Formula  System  Method  Remark  Shortest bond from adsorbate H to surface Ir [Å]
atomic H on Ir(211)  -  rev-vdW-DF2  -  1.80
SiH4 adsorbed at the bare (110) facet of IrO2  coverage 0.83 per nm², intact  RPBE  the thin slab distorts; at best metastable, as a reacted form is lower in r2SCAN+rVV10  1.63